First-principles data

Q: What does GGA-PBEsol give for LiCa2AgBr6 (R3, No. 146) (remark: doubtful)?
A: The hole effective mass (harmonic mean over directions) is 2.751 m0.

Q: What does r²SCAN+SOC give for Sr2ZrTiN4 (P4mm, No. 99)?
A: The hole effective mass (harmonic mean over directions) is 0.575 m0.

Task: estimate the r2SCAN meta-GGA result for Ag2ScBSe4 (I-4).
Answer: hole effective mass (harmonic mean over directions) 1.669 m0

Task: estimate the GGA-PBEsol result for NaBeP (P-6m2, No. 187).
Answer: hole effective mass (harmonic mean over directions) 0.590 m0, modulus of rigidity (Hill average) 35.09 GPa, VRH-averaged elastic modulus E 86.36 GPa, c11 178.1 GPa and c12 41.17 GPa

Task: estimate the GGA-PBEsol result for MgCd4Se5 (I-4, No. 82).
Answer: hole effective mass (harmonic mean over directions) 0.223 m0, modulus of rigidity (Hill average) 15.24 GPa, VRH-averaged elastic modulus E 41.57 GPa, c11 67.33 GPa, c12 40.27 GPa and c13 45.08 GPa

Task: estimate the v2-sregTM result for Bi2S2Se (R3m, No. 160).
Answer: hole effective mass (harmonic mean over directions) 0.526 m0

Task: estimate the SOGGA result for K4AuICl2 (P2/m, No. 10).
Answer: hole effective mass (harmonic mean over directions) 1.426 m0

Q: What does TASK give for RbScTe2 (P-3m1)?
A: The hole effective mass (harmonic mean over directions) is 0.369 m0.